Computed values

We ran PBE on orthorhombic HfWO<sub>5</sub> [Pmn2<sub>1</sub>] and found that its computed bandgap energy is 0.80 eV.